DFT results

When a near-interface V_O at the 4H-SiC(1-100)/SiO2 interface (within a-SiO2, 4.4 Å beyond interface 1, first shell of 2 Si) is calculated with TASK (remark: one site in one model; the same calculation in HSE06 missed its lab check), the effective correlation energy U_eff at charge state +1 is -1.35 eV.